Calculated properties

At the r2SCAN+rVV10 level, one HCl molecule in amorphous TiSi2O6 (at one cell's lowest site, centred 3.12 Å from the nearest atom of the undisturbed glass, closest contact H to O 2.18 Å, at rest) (remark: a learned potential made the glass; bonds of the glass change; for the intact gas, which may also react with the glass; counted from a lower form of the glass) shows a highest harmonic frequency of the guest (host atoms fixed) of 2790 cm^-1, a 2nd highest guest harmonic frequency in the frozen-host approximation of 400 cm^-1, a 3rd highest harmonic frequency from the guest-only partial Hessian of 280 cm^-1, a harmonic vibrational frequency of the guest's 4th highest mode with the glass atoms frozen of 120 cm^-1, a harmonic vibrational frequency of the guest's 5th highest mode with the glass atoms frozen of 80 cm^-1 and a harmonic vibrational frequency of the guest's 6th highest mode with the glass atoms frozen of 50 cm^-1.

At the r2SCAN+rVV10 level, one CO2 molecule in As$_{2}$Se$_{3}$ (amorphous) (at one cell's bottleneck, in a ring of 9 As and 8 Se atoms, centred 2.72 Å from the nearest atom of the undisturbed glass, closest contact O to As 2.80 Å, at the transition state) (remark: a learned potential made the glass; a lower path may be missing) shows a highest harmonic frequency of the guest (host atoms fixed) of 2370 cm^-1, a 2nd highest guest harmonic frequency in the frozen-host approximation of 1330 cm^-1, a 3rd highest harmonic frequency from the guest-only partial Hessian of 550 cm^-1, a harmonic vibrational frequency of the guest's 4th highest mode with the glass atoms frozen of 510 cm^-1, a harmonic vibrational frequency of the guest's 5th highest mode with the glass atoms frozen of 190 cm^-1 and a harmonic vibrational frequency of the guest's 6th highest mode with the glass atoms frozen of 160 cm^-1.